crystal  symmetry  case  theory  remark  ΔEf [eV/atom]  measured
Mg2SSe  P3m1  -  PBE  -  -1.34  -
InGaSbAs  Pmm2  -  PET-MAD-S 1.6 (machine-learned potential)  -  -0.28  -
titanium palladium nickel silicide Ti₂PdNiSi₂  P2₁/m  -  PET-OMat-S (machine-learned potential)  -  -0.83  -
TiMoS₂Se₂  P3m1  -  PET-OMAD-S (machine-learned potential)  doubtful: it includes the strain energy of another functional's geometry  -0.96  -
sodium manganese indium telluride NaMn₂InTe₄  I-42m  -  SevenNet-l3i5 (machine-learned potential)  -  -0.37  -
magnesium cadmium gallium oxide MgCdGa₄O₈  F-43m  -  MACE-MPA-0 (machine-learned potential)  -  -2.03  -
YGe2SbTe5  P3m1  P3m1 order with 10% unlike pairs  SevenNet-0 (machine-learned potential)  doubtful: it includes the strain energy of another functional's geometry  -0.46  -
scandium barium tantalum oxide ScBa₂TaO₆  Amm2  -  MACE-MPA-0 (machine-learned potential)  -  -3.28  -
ZrNb₃C₂N₂  Pm  -  LAK  doubtful: it includes the strain energy of another functional's geometry  -0.75  -
CaMgAsI  Pmm2  -  PBEsol  -  -0.90  -
CdGePAs  R3m  -  SevenNet-l3i5 (machine-learned potential)  -  0.06  -
Pb₃S₂Se  Immm  -  PBE  doubtful: it includes the strain energy of another functional's geometry  -0.54  -
Be4AgZn  F-43m  -  PET-OMat-S (machine-learned potential)  -  -0.01  -
Pt-Ni-In compound PtNi₃In₄  R3  -  PW91  -  -0.07  -
Sn₂GeSiO₆  R3  -  LDA  doubtful: it includes the strain energy of another functional's geometry  -2.09  -
Ni2In-type CaH2  P63/mmc  -  PBE  -  -0.50  CaH2 (Pnma): formation enthalpy -186.2 kJ/mol (298 K)